Simulation summary

Task: estimate the DFT-r2SCAN result for AsSSc [Pnma, orthorhombic].
Answer: distance to the next valence band 0.00 eV

Q: What does r2SCAN+rVV10 give for C13H11N3O5 [P21, monoclinic]?
A: The distance to the next valence band is 0.00 eV.

Task: estimate the r2SCAN+rVV10 result for Cs2KInI4 [P2/m].
Answer: distance to the next valence band 1.11 eV

Q: What does r2SCAN+rVV10 give for NaSr2AcS4 [P2/m]?
A: The distance to the next valence band is 0.00 eV.